- alpha-titanium nitride iodide (Pmmn, No. 59), neutral I-on-Ti antisite defect, 24-atom simulation cell: vdW-DF-C09 (remark: doubtful) net spin moment of the cell 0.004 μB, largest spin moment on one atom 0.001 μB
- Br1 Hf2 I1 N2, substitutional Se on the Br site in a sheet, site fraction 1/4: DFT (PBE) (remark: doubtful: the moment doesn't fit the electron count, so bands are partly filled on this k-mesh) net spin moment of the cell 0.554 μB, largest spin moment on one atom 0.149 μB
- Cd3 S2 Te1 (P3m1, No. 156), neutral Cd vacancy defect (next to 1 S and 3 Te), biaxially strained by -3% in the (0001) plane (ordered-cell indices), supercell of 24 atoms: DFT (PBE) (remark: doubtful) net spin moment of the cell 0.201 μB, largest spin moment on one atom 0.059 μB
- Li1 Na1 Nb2 O6 (R3, No. 146), neutral Na vacancy defect, 40-atom simulation cell: DFT (PBE) (remark: doubtful: the moment doesn't fit the electron count, so bands are partly filled on this k-mesh) net spin moment of the cell 0.867 μB, largest spin moment on one atom 0.053 μB